Compound, Space group, Theory, Result, experiment
CuLiS, P4/nmm, "PBEsol, quasi-harmonic to first order", mean linear thermal expansion at 300 K by PBEsol 28.0 10⁻⁶/K; mean Grüneisen parameter at 300 K by PBEsol 1.95; thermal pressure coefficient at 300 K by PBEsol 5.38 MPa/K, -
B5CSc2Ti2, P-3m1, "PBEsol, quasi-harmonic to first order", mean linear thermal expansion at 300 K by PBEsol 5.2 10⁻⁶/K; mean linear thermal expansion from 300 to 1000 K by PBEsol 7.1 10⁻⁶/K; mean Grüneisen parameter at 300 K by PBEsol 1.02; thermal pressure coefficient at 300 K by PBEsol 2.66 MPa/K, -
CCd2F2N2, P2/m, "PBEsol, quasi-harmonic to first order", mean linear thermal expansion at 300 K by PBEsol 11.7 10⁻⁶/K; mean linear thermal expansion from 300 to 1000 K by PBEsol 12.8 10⁻⁶/K; mean Grüneisen parameter at 300 K by PBEsol 0.41, -
B4CoNp, Pbam, "PBEsol, quasi-harmonic to first order", mean linear thermal expansion at 300 K by PBEsol 6.1 10⁻⁶/K; mean linear thermal expansion from 300 to 1000 K by PBEsol 7.9 10⁻⁶/K; mean Grüneisen parameter at 300 K by PBEsol 1.39; thermal pressure coefficient at 300 K by PBEsol 4.35 MPa/K, -
KO2Tb, R-3m, "PBEsol, quasi-harmonic to first order", mean linear thermal expansion at 300 K by PBEsol 13.6 10⁻⁶/K; mean Grüneisen parameter at 300 K by PBEsol 1.51; thermal pressure coefficient at 300 K by PBEsol 3.39 MPa/K; thermal expansion along a at 300 K by PBEsol 10.2 10⁻⁶/K; thermal expansion along b at 300 K by PBEsol 10.2 10⁻⁶/K; thermal expansion along c at 300 K by PBEsol 20.5 10⁻⁶/K, -
ReRu, Pmma, "PBEsol, quasi-harmonic to first order", mean linear thermal expansion at 300 K by PBEsol 5.4 10⁻⁶/K; mean linear thermal expansion from 300 to 1000 K by PBEsol 5.8 10⁻⁶/K; mean Grüneisen parameter at 300 K by PBEsol 2.09, -
B4Y, P4/mbm, "PBEsol, quasi-harmonic to first order", mean linear thermal expansion at 300 K by PBEsol 5.6 10⁻⁶/K; mean linear thermal expansion from 300 to 1000 K by PBEsol 7.6 10⁻⁶/K; mean Grüneisen parameter at 300 K by PBEsol 1.24; thermal pressure coefficient at 300 K by PBEsol 2.98 MPa/K, "linear thermal expansion coefficient = 7.68 10⁻⁶/K (ceramic, 293 to 1273 K, quasi-isotropic mean, pressed and sintered)"
dolomite-type B2O6SnSr, -, "PBEsol, quasi-harmonic to first order", mean linear thermal expansion at 300 K by PBEsol 4.6 10⁻⁶/K; mean linear thermal expansion from 300 to 1000 K by PBEsol 5.9 10⁻⁶/K; mean Grüneisen parameter at 300 K by PBEsol 0.64, -
VRuRhZn, P4/nmm, "PBEsol, quasi-harmonic to first order", mean linear thermal expansion at 300 K by PBEsol 8.2 10⁻⁶/K; mean linear thermal expansion from 300 to 1000 K by PBEsol 8.7 10⁻⁶/K; mean Grüneisen parameter at 300 K by PBEsol 2.00, -
IrO4Rh, P2_1/c, "PBEsol, quasi-harmonic to first order", mean linear thermal expansion at 300 K by PBEsol 3.8 10⁻⁶/K; mean linear thermal expansion from 300 to 1000 K by PBEsol 5.4 10⁻⁶/K; mean Grüneisen parameter at 300 K by PBEsol 1.08; thermal pressure coefficient at 300 K by PBEsol 3.03 MPa/K, -
Ge5La2Pt3, Ibam, "PBEsol, quasi-harmonic to first order", mean linear thermal expansion at 300 K by PBEsol 12.2 10⁻⁶/K; mean linear thermal expansion from 300 to 1000 K by PBEsol 12.7 10⁻⁶/K; mean Grüneisen parameter at 300 K by PBEsol 2.15; thermal pressure coefficient at 300 K by PBEsol 4.47 MPa/K, -
As3MgRbRu4Si, I4/mmm, "PBEsol, quasi-harmonic to first order", mean linear thermal expansion at 300 K by PBEsol 11.7 10⁻⁶/K; mean Grüneisen parameter at 300 K by PBEsol 1.00; thermal expansion along a at 300 K by PBEsol 6.2 10⁻⁶/K; thermal expansion along b at 300 K by PBEsol 6.2 10⁻⁶/K; thermal expansion along c at 300 K by PBEsol 22.7 10⁻⁶/K, -
elpasolite AlF6K2Li, -, "PBEsol, quasi-harmonic to first order", mean linear thermal expansion at 300 K by PBEsol 37.2 10⁻⁶/K; mean Grüneisen parameter at 300 K by PBEsol 1.89, -
Br6HoNa2Rb, C2, "PBEsol, quasi-harmonic to first order", mean linear thermal expansion at 300 K by PBEsol 38.7 10⁻⁶/K; mean Grüneisen parameter at 300 K by PBEsol 0.98; thermal pressure coefficient at 300 K by PBEsol 1.07 MPa/K, -
MgTe4Zn3, P-4m2, "PBEsol, quasi-harmonic to first order", mean linear thermal expansion at 300 K by PBEsol 7.4 10⁻⁶/K; mean linear thermal expansion from 300 to 1000 K by PBEsol 7.9 10⁻⁶/K; mean Grüneisen parameter at 300 K by PBEsol 0.75, -
Lu2PbSe4, Cmc2_1, "PBEsol, quasi-harmonic to first order", mean linear thermal expansion at 300 K by PBEsol 11.8 10⁻⁶/K; mean linear thermal expansion from 300 to 1000 K by PBEsol 12.0 10⁻⁶/K; mean Grüneisen parameter at 300 K by PBEsol 1.23; thermal pressure coefficient at 300 K by PBEsol 1.91 MPa/K, -